Crystal	Symmetry	Case	Method	Remark	Result
(101)-oriented α-cristobalite SiO$_2$ with a single-silanol surface concentration of 4.9 × 10¹⁴ cm⁻²	-	Cl atom (in Cl3H3HfO4Ta; bonded to Hf; accepting an H bond from O; one of 3 alike) of the adsorbed product of the step Ta-O-H* + HfCl4 → Ta-O-HfCl3* + HCl (earlier: TaCl5 binds at O-H and loses Cl as HCl, then H2O replaces the grafted group's Cl with OH, releasing HCl (four times)), areal coverage of 0.61 per square nanometer	PBEsol ΔSCF on r2SCAN+rVV10 geometries	its lab check passed, but had no case like this; the product may have lower forms	E$_B$(Cl 2p3/2) (adsorbate-free surface E$_{vac}$ = 0, calibrated to one experimental line) 204.44 eV
ordered Hf$_{0.5}$Zr$_{0.5}$O$_2$	Pc	C$_\text{O}$–C$_\text{O}$, polar orthorhombic phase, Hf and Zr in alternate (001) planes, charge -2, at a 4-fold site of O and a 3-fold site of O, C1 symmetry	HSE06 at r2SCAN's lattice	-	C-C bond distance at the defect site 1.512 Å
(0001) face of bare cobalt	-	ordered monolayer of the phosphonic acid C8H19O3P (R-PO(OH)2 → RPO3* + H2, R = octyl), molecular coverage 4.76 nm⁻², 1 per periodic cell	rev-vdW-DF2	not checked against measurements	monolayer formation energy per molecule from the uncoated substrate and the vapor (negative values favorable) -2.01 eV; ΔE$_{rxn}$ per unit area (vs uncoated surface + gas, negative if exothermic) -9.6 eV/nm²; substrate work function before coating 5.22 eV
Ti on Ru's site in amorphous Ru70Ta30	-	mean over sites	RPBE on r2SCAN geometries	not checked against measurements; a learned potential made the glass	energy of substitution with Ti and Ru chemical potentials taken from the bulk elements -0.55 eV
gas-phase dissociative ionization e⁻ + SiEtCl3 → SiCl3⁺ + C2H5 + 2 e⁻	-	-	r2SCAN-D4//ωB97X-D3(BJ)	not checked against measurements	reaction threshold energy from thermochemistry at 0 K 11.47 eV
elementary step Ta(NH)Br$_3$(ad) → TaBr$_3$(ad) + NH(ad) on ε-TaN(10$\bar{1}$1) terminated by N atoms	-	-	harmonic transition-state theory on RPBE//rev-vdW-DF2	the saddle has no imaginary mode on a rigid slab; the barrier may be too low, as DFT didn't follow the whole path	log10 of the forward rate constant in s⁻¹ at 200 °C 8.4; log10 of the forward rate constant in s⁻¹ at 300 °C 9.2; log10 of the forward rate constant in s⁻¹ at 400 °C 9.7; lg(k$_{rev}$/s⁻¹) at 300 °C, site-normalised, unit coverages 7.4
a-Si$_3$N$_4$ with 4.3 NH$_2$/nm² and 4.3 NH/nm²	-	CF3COOH adsorbed, 1.16 nm² supercell	transition-state theory on optB88-vdW//r2SCAN+rVV10	not checked against measurements; one patch of a glass that a learned potential made; the slab has a lower form	Arrhenius E$_a$ for molecular desorption at 250 °C 0.92 eV; log10[k$_{des}$,mol (s⁻¹)] at 150 °C 6.4; log10[k$_{des}$,mol (s⁻¹)] at 250 °C 8.6; log10[k$_{des}$,mol (s⁻¹)] at 350 °C 10.0; log10[k$_{des}$,mol (s⁻¹)] at 450 °C 11.0
α-Al$_2$O$_3$	R$\bar{3}$c	N$_\text{O}$, 1×10²⁰ cm⁻³ defects in the +5 charge state, N displaced on relaxation into an interstitial–vacancy-like pair, without phonon–carrier scattering	r2SCAN + T-matrix and Boltzmann transport	this method missed its lab check on dopants that give free carriers; the defect's scattering is probably a little low	average rate of phonon scattering by defects at 2 THz from bond-stiffness changes alone 3.4 ns⁻¹; average rate of phonon scattering by defects at 3 THz from bond-stiffness changes alone 18 ns⁻¹; average rate of phonon scattering by defects at 4 THz from bond-stiffness changes alone 81 ns⁻¹; average rate of phonon scattering by defects at 6 THz from bond-stiffness changes alone 370 ns⁻¹; average rate of phonon scattering by defects at 8 THz from bond-stiffness changes alone 350 ns⁻¹; average rate of phonon scattering by defects at 12 THz from bond-stiffness changes alone 330 ns⁻¹
outdiffusion of hydrogen at the CoSi$_2$(111) surface with Si termination	-	the most weakly bound atom of an adsorbed layer of 10.1 H atoms/nm² (5 per cell), with the others left on the surface, from its most stable site up to 2.58 Å deep to that on the surface, no tunneling	BEEF-vdW + harmonic transition-state theory on rescaled rev-vdW-DF2 geometries and vibrations	not checked against measurements; the thin clean slab is slightly more stable with its upper planes slid; rough, as the saddle is mainly a motion of other atoms; the saddle leads to a state with another adatom moved	log₁₀(k/s⁻¹) at 200 °C 7.8; log₁₀(k/s⁻¹) at 300 °C 8.8; log₁₀(k/s⁻¹) at 400 °C 9.4
pair of neutral W and Pt atoms in vacuum	-	pair energy minus the sum of the isolated-atom energies, lowest state found	scalar-relativistic r2SCAN	not checked against measurements	pair potential V(r) at r = 0.45 Å 7599.8 eV; pair potential V(r) at r = 0.5 Å 5337.5 eV; pair potential V(r) at r = 0.6 Å 2700.4 eV; pair potential V(r) at r = 0.7 Å 1477.4 eV; pair potential V(r) at r = 0.8 Å 843.4 eV; pair potential V(r) at r = 0.9 Å 495.0 eV
crystalline InP (F-43m) containing 6.25 Bi_P impurities per hundred P sites (1.2×10²¹ cm⁻³)	-	periodically arranged neutral impurities, cell dimensions from r2SCAN+rVV10 for the undoped crystal, no spin-orbit interaction	HSE06 on r2SCAN geometries	not checked against measurements	electron–dopant coupling strength (RMS matrix element × cell volume, Δk = 1.07 Å⁻¹, 0.81 eV from the CB edge) 28 eV Å³
*AlF$_2$I → *AlFI + *F on the Al/Rh-terminated RhAl(110) facet	-	-	harmonic transition-state theory on rev-vdW-DF2	this method missed its lab check on barriers	log10 of the reactive sticking probability at 300 °C 0.0
bare W(110) versus amorphous Si3N4 with 4.3 NH2 and 4.3 NH per nm²	-	initial uptake of SiH2I2 with no inhibitor, precursor at 10 Pa	transition-state theory on optB88-vdW//r2SCAN+rVV10 (no better than guessing on published processes)	r2SCAN+rVV10 missed its lab check on sticking probabilities; first steps on ideal surfaces, not a film's selectivity; one patch of a glass that a learned potential made; the slab has a lower form; this approach missed its lab check on selectivity; uptake on W(110) may be too high	log10[uptake rate on W(110) / uptake rate on Si$_3$N$_4$] at 250 °C 1.0; log10[uptake rate on W(110) / uptake rate on Si$_3$N$_4$] at 400 °C 2.1; log10[uptake rate on W(110) / uptake rate on Si$_3$N$_4$] at 550 °C 2.7
gas-phase dissociative electron attachment e⁻ + HfMeCl → HfMe⁻ + Cl	-	-	CCSD(T)//ωB97X-D3(BJ)	not checked against measurements; spin-contaminated	reaction threshold energy from thermochemistry at 0 K 5.02 eV
3C-SiC	F$\bar{4}$3m	Bi$_\text{Si}$, 1E20 defects/cc, defect charge +1, free-carrier scattering off	HSE06 (partly with r2SCAN force constants) + T-matrix and Boltzmann transport	the same calculation in r2SCAN missed its lab check on dopants that give free carriers; the defect's scattering is probably a little low; from a small supercell, whose images affect the defect strongly	average rate of phonon scattering by defects at 2 THz from bond-stiffness changes alone 0.028 ns⁻¹; average rate of phonon scattering by defects at 3 THz from bond-stiffness changes alone 0.19 ns⁻¹; average rate of phonon scattering by defects at 4 THz from bond-stiffness changes alone 0.92 ns⁻¹; average rate of phonon scattering by defects at 6 THz from bond-stiffness changes alone 11 ns⁻¹; average rate of phonon scattering by defects at 8 THz from bond-stiffness changes alone 77 ns⁻¹; average rate of phonon scattering by defects at 12 THz from bond-stiffness changes alone 30 ns⁻¹
gas-phase reaction GaH2(OiPr) → GaH3 + Me2CO	-	-	CCSD(T)//PBE0-D3(BJ)	not checked against measurements	molar enthalpy of reaction, Δ_rH_m, at 298 K 120.2 kJ/mol